sinoite (disilicon dinitride oxide), (100)-plane biaxial strain: +2%; DFT (PBEsol); effective mass of electrons 0.45 m_0
La₂AgCuSi₂ (P6̄m2, no. 187), +1.6% strain along [0001], no Poisson relaxation; PBE+D3; electronic density of states near the Fermi level (within about 0.2 eV) 0.664 states/eV per atom; strain energy 1.929 meV atom⁻¹; uniaxial stress σ (positive in tension) 1.519 GPa
Cu2GePAs (P4mm); DFT (PBE); electronic density of states near the Fermi level (within about 0.2 eV) 0.354 states/eV per atom
TaMo3CN (Cm), +0.75% biaxial strain in the (001) plane; r2SCAN meta-GGA; maximum distance from C to its first-shell neighbors 2.172 Å; perpendicular strain ε⊥ along the (001) normal -0.765 %
B1 aluminum nitride, (111)-plane biaxial strain: -2%; DFT (PBE); strain energy 15.38 meV atom⁻¹; average of the two in-plane principal stresses (tension taken as positive) -15.25 GPa
bismuth selenobromide (Pnma, no. 62); PBE+D3(BJ); maximum distance from Br to its first-shell neighbors 3.073 Å
ScAl3N4 (Pm-3m), +3% uniaxial strain along [110], other dimensions held; DFT (PBE); strain energy 12.56 meV atom⁻¹; uniaxial stress σ (positive in tension) 13.85 GPa
W2Se3Te, sheet, +1.6% biaxial strain in its plane; DFT-LDA; effective mass of electrons 0.28 m_0